Simulation summary

1. rhombohedral CuInGe2O6 (space group R3): MACE-MPA-0 (machine-learned potential) K_0 134 GPa
2. orthorhombic NbCoCu (space group Imma): MACE-MPA-0 (machine-learned potential) K_0 206 GPa
3. NaMg4LaBi4 (space group P2/m): DFT-PBE K_0 35 GPa
4. orthorhombic Zn4Se3Te (space group Amm2): r²SCAN+D3(BJ) K_0 64 GPa
5. monoclinic B4Ge (space group Cm): MACE-MPA-0 (machine-learned potential) K_0 148 GPa
6. rhombohedral GaAlIn2O6 (space group R3): SevenNet-l3i5 (machine-learned potential) K_0 162 GPa
7. orthorhombic K3AuSi4 (space group Pmmn): PET-MAD-S 1.6 (machine-learned potential) K_0 24 GPa
8. rhombohedral CuAg3O2 (space group R-3m): DFT-PBE K_0 74 GPa
9. hexagonal Ni2SSe (space group P-6m2): PET-OMat-S (machine-learned potential) K_0 118 GPa
10. orthorhombic Ga3Al2P3As2 (space group Imm2): DFT-PBEsol K_0 79 GPa
11. SnGe2Si5 (space group Amm2): GFN1-xTB (tight binding) K_0 78 GPa
12. hexagonal WMo3S8 (space group P-6m2): PBE+D3(BJ) K_0 63 GPa
13. ZnSnO3 (space group C2/m): MACE-MPA-0 (machine-learned potential) K_0 121 GPa
14. monoclinic Cd4TeSSe2 (space group Cm): DFT-PBE K_0 43 GPa
15. tetragonal SiGeC2 (space group P-4m2): MACE-MPA-0+D3(BJ) (machine-learned potential) K_0 196 GPa
16. In6AlGaP8 (space group Pm): GFN1-xTB (tight binding) K_0 69 GPa